Calculated properties

- dimerized Ge(100)-(2×1) surface saturated with one H atom per dimer atom, reaction Ge-H* + SiH3Me → Ge-SiH2Me* + H2 (SiH3Me = methylsilane), 1.28 nm² cell, gas at 10 Pa: transition-state theory on r²SCAN+rVV10 (remark: not checked against measurements; other bonds change too) log10(ν_des / s⁻¹) of the gaseous product at 250 °C 12.4, log10 of the first-order rate constant for desorption of the gaseous product in s⁻¹ at 250 °C 12.8
- amorphous Al2O3 with 7.2×10¹⁴ OH/cm², reaction O-H* + PH3 → O-PH2* + H2, 1.11 nm² cell, gas at 10 Pa: transition-state theory on r²SCAN+rVV10 (remark: not checked against measurements; one patch of a glass that a learned potential made; other bonds change too; the slab has a lower form) log10(ν_des / s⁻¹) of the gaseous product at 250 °C 12.6, log10 of the first-order rate constant for desorption of the gaseous product in s⁻¹ at 250 °C 12.8